{"compound": "one bromine atom on free-standing monolayer hexagonal BN with a four-atom pore made by removing one B and its three neighbours", "system": "atom at the site where it lands", "method": "r2SCAN+rVV10", "remark": "within the noise", "2nd highest harmonic normal-mode frequency of the guest with all host atoms fixed [cm⁻¹]": 89, "3rd highest harmonic normal-mode frequency of the guest with all host atoms frozen [cm⁻¹]": 68}
{"compound": "gaseous ZnH(NH2)", "system": "name: amidohydridozinc", "method": "binary-encounter-Bethe (BEB) theory on G0W0 levels//ωB97X-D3(BJ)", "remark": "not checked against measurements", "rate coefficient for ionization by electron impact (Maxwell–Boltzmann distribution, k_BT_e = 2 eV) [m³/s]": 2.1e-16, "rate coefficient for ionization by electron impact (Maxwell–Boltzmann distribution, k_BT_e = 3 eV) [m³/s]": 1.5e-15, "rate coefficient for ionization by electron impact (Maxwell–Boltzmann distribution, k_BT_e = 5 eV) [m³/s]": 9e-15, "rate coefficient for ionization by electron impact (Maxwell–Boltzmann distribution, k_BT_e = 10 eV) [m³/s]": 4.4e-14}
{"compound": "ZrSi2", "space_group": "Cmcm", "system": "Sb on Si's site, the lowest of the inequivalent sites, rich limits set by the pure elements or spontaneous vacancies, ignoring other compounds", "method": "r2SCAN", "remark": "not checked against measurements", "Sb impurity formation energy in the Zr-rich limit, referenced to bulk Sb [eV]": 0.02, "Sb impurity formation energy in the Si-rich limit, referenced to bulk Sb [eV]": 0.81}
{"compound": "wurtzite GaN", "space_group": "P6_3mc", "system": "vacancy-Al pair (V_Ga–Al_Ga), total magnetic moment 2 μB for q = -1 and 1 μB for q = -2", "method": "DD-r2SCAN", "remark": "such barriers missed their lab check, and real ones can be far lower", "Marcus-theory energy barrier to electron capture, initial charge -1 [eV]": 0.39, "Marcus-theory energy barrier to hole capture, initial charge -2 [eV]": 0.89}